Computed values

r2SCAN+rVV10 gives the reaction HF(g) → HF(surface, split or whole) on surface-fluorinated α-Al2O3(0001) having 15.3 bridge-bonded F/nm² and then taking up 5.8 HF/nm² (in-plane supercell area: 1.37 nm2) (remark: not checked against measurements; a rebuilt layer, which a real surface needn't reach) an avg. reaction energy, zero to current coverage of -0.73 eV and an average ΔE of reaction over the coverage range from 4.4 per nm² to the present coverage of -0.90 eV.
DFT-LDA gives Gd,Ce-codoped m-HfO2 (P21/c), 6.25% Gd and 3.12% Ce per cation site, compensating V_O on 1.56% of O sites (relaxed lattice parameters and positions (zero stress), one Hf29Gd2CeO63 SQS, no configurational averaging) a mean strain-clamped static permittivity, electronic plus ionic of 18.2, a smallest principal component of the clamped static dielectric tensor of 15.3, an ε_2^S (static, ε_1^S ≤ ε_2^S ≤ ε_3^S, principal values) of 18.9 and a highest principal static relative permittivity at constant strain of 20.3.